Computed values

| formula | symmetry | system | functional | remark | highest optical phonon frequency at Γ [cm⁻¹] |
|---|---|---|---|---|---|
| GeSn2S2Se4 | P3m1 | cell parameters taken from NbSn2S2Se4 | r2SCAN+rVV10 | without LO-TO splitting | 352 |
| InGa3N4 | R3m | +2.25% shear strain between [1-100] and [11-20] | SevenNet-0 (machine-learned potential) | without LO-TO splitting | 653 |
| HfSnGe2O8 | Imm2 | - | r2SCAN meta-GGA | without LO-TO splitting | 847 |
| L12 Pt3Ag | - | uniaxial strain ∥ [001]: +1.6% | DFT (PBEsol) | without LO-TO splitting | 205 |
| lead telluride (Pb3Te4) | R-3m | - | DFT-LDA | without LO-TO splitting | 123 |
| Ge4S2SeTe | Cm | at 1.5 GPa | DFT (PBEsol) | without LO-TO splitting | 259 |
| Mg3Mn3Se4Te2 | P3m1 | +2% isotropic strain within the (0001) plane | HSE06 hybrid DFT | not the ground state; without LO-TO splitting | 302 |
| ordered In0.5Al0.5P0.5Sb0.5 | Pmm2 | cell parameters taken from InGaPSb | PET-OMAD-S (machine-learned potential) | without LO-TO splitting | 386 |
| manganese iron phosphide (MnFe5P) | P4/mmm | - | r2SCAN meta-GGA | doubtful: it relaxed to a cell whose proportions differ from the given one's by over 8%; without LO-TO splitting | 377 |
| Ba2CaSeO6 | Fm-3m | - | DFT (PBEsol) | without LO-TO splitting | 711 |
| gallium aluminum sulfide (GaAlS3) | Cc | - | DFT (PBEsol) | without LO-TO splitting | 492 |
| gold gallium telluride (AuGaTe2) | I-42d | cell parameters taken from AgGaTe2 | r2SCAN meta-GGA | without LO-TO splitting | 190 |